Computed values

La<sub>5</sub>AsSe<sub>4</sub> (I4/mmm) was studied in r2SCAN+rVV10, where its elastic constant (C11) equals 125 GPa, its elastic constant (C12) equals 78.9 GPa, its elastic constant (C13) equals 21.3 GPa, its elastic constant (C33) equals 184 GPa, its elastic constant (C44) equals 21.1 GPa and its elastic constant (C66) equals 82.6 GPa. Within DFT-r2SCAN, MgCrZn<sub>4</sub> (F-43m) is found to have a plasma frequency of 4.46 eV, a rms Fermi velocity of 7.79 ×10⁵ m/s, a resistivity times mean free path of 21.2 ×10⁻¹⁶ Ω m² and a spin polarisation of current of -87 %.